Simulation summary

At the r2SCAN level, an O atom (neighbours Ga at 1.84 Å (which has 5 O), In at 2.09 Å (5 O), In at 2.13 Å (6 O); 2.51 Å from the defect) at interstitial H (charge -1; as H on metal; nearest metals Ga at 1.8 Å, In at 2.0 Å, Ga at 2.9 Å, In at 2.9 Å and In at 3.0 Å) in non-crystalline InGaZnO₄ (remark: not checked against measurements; a learned potential made the glass; usually not the lowest form at this charge; without the cell's charged background, about 0.2 eV higher per unit of positive charge; with the core hole its sign may differ) shows an O 1s binding energy shift in the initial-state approximation, relative to the O mean in the pristine film of -0.42 eV and an O 1s BE shift (initial state only, same atom, defective minus pristine) of -0.92 eV.